Calculated properties

WC predicts that BaPbZrSnO6 in F-43m has a formation energy of -2.4 eV per atom. WC gives CoAg in P-6m2 a DOS near EF (about ±0.4 eV) of 1.088 states/eV per atom, an electron spin polarization in an energy window around EF of -72.84 % and a largest atomic spin magnetic moment of 1.738 Bohr magnetons. DFT-LDA gives a Br-on-S substitution (BrS) in Ti2SeS in Pmm2 ((010) biaxial strain ε = +1.2% (a {11-20} plane of the underlying hexagonal structure), substituted fraction 1/8) an energy of substitution of 1.9 eV. DFT (PBE) predicts that TaNb2C3 in Immm has a DOS near EF (about ±0.2 eV) of 0.338 states/eV per atom. DFT (PBE) gives GaAl5Sb2As4 in Pmm2 a CBM effective mass of 0.09 m0. DFT (PBE) predicts that Hf2CN in P4/mmm has a DOS near EF (about ±0.4 eV) of 0.213 states/eV per atom. PBE+D3(BJ) gives a neutral vacant S site (VS) (site 2 of 4) in SnSSe in P3m1 (relative to the pure elements, supercell of 36 atoms) a formation energy E_f of 1.4 eV. DFT-LDA gives a (001)-oriented film of niobium(IV) carbide (thickness ≈ 9 Å) a work function φ of 3.9 eV. DFT (PBEsol) predicts that a neutral vacant vanadium site (Va_V) in CV2 in P-3m1 (27 atoms per supercell) has an average outward displacement of the defect's nearest neighbors of 0.030 Å and a largest host-atom relaxation distance of 0.042 Å. DFT (PBE) gives SbPbAsO6 in P312 a formation energy of -1.3 eV per atom. DFT (PBE) gives a (100)-oriented surface of SnGeO4 in Pmn21 (d_slab = 6.1 Å) an electron affinity of 6.1 eV. WC predicts that a neutral In vacancy in InAlN2 in P3m1 (36-atom cell, from the pure elements) (remark: doubtful: it includes the strain energy of another functional's geometry) has a formation energy E_f of 5.8 eV.